Zr adatom at a close-packed Cu(100) step by r2SCAN+rVV10 (remark: this method missed its lab check on metal adatoms; one such structure, met by chance) -> ΔE_ads relative to the free atom, after incorporation into or rearrangement of the surface -5.467 eV
Ti adatom at a close-packed Au(100) step by r2SCAN+rVV10 (remark: this method missed its lab check on metal adatoms; probably depends on the cell's size; one such structure, met by chance) -> ΔE_ads relative to the free atom, after incorporation into or rearrangement of the surface -5.496 eV
a single Ir adatom on Al(111) under 3% of biaxial tension by r2SCAN+rVV10 (remark: this method missed its lab check on metal adatoms; one such structure, met by chance) -> ΔE_ads relative to the free atom, after incorporation into or rearrangement of the surface -8.930 eV
Fe adatom at a close-packed Nb(110) step by DFT-PBEsol (remark: the same calculation in r2SCAN+rVV10 missed its lab check on metal adatoms; one such structure, met by chance) -> ΔE_ads relative to the free atom, after incorporation into or rearrangement of the surface -5.415 eV
a single N adatom on monolayer 1T-SnS2 by r2SCAN+rVV10 (remark: not checked against measurements; one such structure, met by chance) -> ΔE_ads relative to the free atom, after incorporation into or rearrangement of the surface -2.460 eV
single Ta atom adsorbed at an A-type, square-microfaceted step of Pd(111) by DFT-PBEsol (remark: the same calculation in r2SCAN+rVV10 missed its lab check on metal adatoms; one such structure, met by chance) -> ΔE_ads relative to the free atom, after incorporation into or rearrangement of the surface -10.853 eV
a single Ir adatom at an A step (with a square microfacet) of Ag(111) by r2SCAN+rVV10 (remark: this method missed its lab check on metal adatoms; one such structure, met by chance) -> ΔE_ads relative to the free atom, after incorporation into or rearrangement of the surface -5.289 eV